Calculated properties

crystal & symmetry & system & functional & remark & result \\
\hline
AlCu₃Ni & No. 107 & under an applied pressure of 7.5 GPa & DFT (LDA) & - & average DOS within approximately ±0.2 eV of the Fermi level 0.414 states/eV per atom \\
Hf3Rh2PtAl3 & P-62m & - & MS-B86bl & - & formation energy from the elements -0.96 eV/atom \\
Pb5Se3Te2 & C2/m & at 1.5 GPa & DFT-r2SCAN & - & unit-cell parameter a 14.68 Å; b-axis length 4.428 Å; cell parameter along the c axis 10.81 Å; mass density 8.291 g/cm³; mean distance to the closest neighbouring atom 3.090 Å; average Pb-site bond length (6 nearest neighbors) 3.131 Å \\
InMn₂W & No. 123 & - & rSCAN & doubtful & formation energy from the elements 0.09 eV/atom \\